First-principles data

crystal  system  functional  remark  energy change on replacing one rhodium atom with phosphorus drawn from gaseous PH3 less 3/2 H2, the removed atom going to solid rhodium [eV]
P filling a single Rh vacancy 0.8 Å beneath the MnP-type RhSi(011) surface with Si termination  cell edges b₀ < a₀ < c₀, P sits off the site in the optimized structure  BEEF-vdW on rescaled rev-vdW-DF2 geometries  the same calculation in rev-vdW-DF2 missed its lab check on pure metals; metastable, as the impurity lies lower away from the site  1.69